DFT results

We ran LAK on r2SCAN geometries on a Ga atom (bonded to 4 O at 1.82 to 1.90 Å) in a-InGaZnO4 model prepared by cooling at 3 K/ps (defect-free, quenched sample 8) (remark: such values missed their lab check; a learned potential made the glass) and found that its ⁷¹Ga quadrupole coupling C_Q (eQV_zz/h) is 13.6 MHz.
We ran LAK on r2SCAN geometries on a Ga atom (bonded to 5 O; 3.34 Å from the defect) at an O vacancy (charge +2; the missing O was bonded to 4 Ga; nearest metals Ga at 2.1 Å, Ga at 2.2 Å, Ga at 2.3 Å, Ga at 2.4 Å and Ga at 3.3 Å) in amorphous Ga2O3 (remark: such values missed their lab check; a learned potential made the glass) and found that its ⁷¹Ga quadrupole coupling C_Q (eQV_zz/h) is -18.6 MHz.
When a Ga atom (bonded to 4 O; to 5 O without the defect; 2.20 Å from the defect) at an O vacancy holding one H (charge -1; as H on metal; the missing O was bonded to 3 Ga and 1 Zn; nearest metals Ga at 2.0 Å, Ga at 2.2 Å, Ga at 2.4 Å, Zn at 2.4 Å and Ga at 3.0 Å) in amorphous In-Ga-Zn oxide (In:Ga:Zn = 1:3:2) is calculated with r2SCAN (remark: such values missed their lab check; a learned potential made the glass; it may ionize in a larger cell; metals trap two of the electrons, and in HSE06 such forms are almost never as stable as charge +1; includes a lasting rearrangement of the glass), the ⁷¹Ga quadrupole coupling C_Q (eQV_zz/h) is 15.2 MHz and the electric field gradient asymmetry parameter is 0.38.
When a Ga atom (bonded to 4 O at 1.85 to 1.88 Å) in amorphous In-Ga oxide (In:Ga = 1:1) (defect-free, quenched sample 3) is calculated with HSE06 on r2SCAN geometries (remark: such values missed their lab check; a learned potential made the glass), the ⁷¹Ga quadrupole coupling C_Q (eQV_zz/h) is 11.6 MHz.
When a Ga atom (bonded to 4 O; 2.96 Å from the defect) at interstitial H (charge -1; as a hydroxyl; nearest metals Zn at 2.5 Å, Zn at 2.6 Å, Ga at 2.7 Å, In at 2.8 Å and Ga at 3.0 Å) in amorphous In-Ga-Zn oxide (In:Ga:Zn = 2:1:1) is calculated with HSE06 on r2SCAN geometries (remark: such values missed their lab check; a learned potential made the glass; the structure isn't a minimum in HSE06; metals trap two of the electrons, and in HSE06 such forms are almost never as stable as charge +1; includes a lasting rearrangement of the glass), the ⁷¹Ga quadrupole coupling C_Q (eQV_zz/h) is 12.1 MHz.